Calculated properties

| compound | symmetry | method | average partial charge on potassium by Bader partitioning [e] | average partial charge on sodium by Bader partitioning [e] | average partial charge on thorium by Bader partitioning [e] | average partial charge on selenium by Bader partitioning [e] |
|---|---|---|---|---|---|---|
| K2 Na2 Se4 Th1 | C2/m, monoclinic | r2SCAN+rVV10 | 0.81 | 0.83 | 2.26 | -1.38 |